[r2SCAN meta-GGA] Co₁₁PdGa₂₄ (I4/mmm): largest atomic moment = 0.45 μB, magnetisation = 0.02 T, size of the spin polarisation at Fermi level = 10 %, lead of parallel spins over the best other order = 5 meV per magnetic atom